We ran B3LYP-D4/C-PCM with 12 explicit outer waters on aqueous [V(C2H5NO2)(OH)(H2O)4]²⁺ (octahedral, triplet, ligand bound by 1 carboxyl O, protonated at amine N; ligand, in any protonation state: glycinate) and found that its mean bond length from V to the ligand's carboxyl O is 2.008 Å, its mean bond length from V to hydroxide is 1.872 Å, its mean bond length from V to water is 2.071 Å, its number of hydrogen bonds donated to the outer waters is 10 and its number of hydrogen bonds accepted from the outer waters is 2.
We ran B3LYP-D4/C-PCM with 12 explicit outer waters on aqueous [VO2(C2H5NO2)2(H2O)]⁺ (trigonal bipyramidal, singlet, ligand bound by 2 carboxyl O, protonated at amine N ×2; ligand, in any protonation state: glycinate) and found that its mean bond length from V to the ligand's carboxyl O is 1.997 Å, its mean bond length from V to oxo is 1.615 Å, its mean bond length from V to water is 2.052 Å, its number of hydrogen bonds donated to the outer waters is 5 and its number of hydrogen bonds accepted from the outer waters is 5.